DFT results

LDA on r2SCAN+rVV10 geometries run on a shorted capacitor of wurtzite AlN (0001) between Pt(111) electrodes, 8 cation planes thick, fcc Pt strained to fit the film, abrupt single-domain model, with 1 N added for each outermost cation at its top interface, polarized toward the top interface (remark: not checked against measurements; an electrode reconstructed; an electrode reconstructed in the reference capacitor; includes any change in the interface's reconstruction) finished: energy change on adding nitrogen to the stoichiometric interface from N2 at 0 K, no correction applied = 0.60 eV per N added
PBEsol with a finer k-mesh on r2SCAN+rVV10 geometries run on short-circuited TiN(111)/AlN(0001)/TiN(111) capacitor with a wurtzite film and Ti-terminated electrodes, 8 cation planes thick, rock-salt TiN strained to fit the film, abrupt single-domain model, with 2/3 N added for each outermost cation at its top interface, polarized away from the top interface (remark: not checked against measurements; an electrode reconstructed; includes any change in the interface's reconstruction) finished: energy change on adding nitrogen to the stoichiometric interface from N2 at 0 K, no correction applied = 0.15 eV per N added
r2SCAN+rVV10 run on wurtzite Al0.67Sc0.33N(0001) capacitor with short-circuited W(110) electrodes, 8 cation planes thick, ordered alloy with zigzag chains of the rarer cation, bcc W strained to fit the film, abrupt single-domain model, with 2/3 N added for each outermost cation at its top interface, polarized toward the top interface (remark: not checked against measurements; includes any change in the interface's reconstruction) finished: energy change on adding nitrogen to the stoichiometric interface from N2 at 0 K, no correction applied = -2.20 eV per N added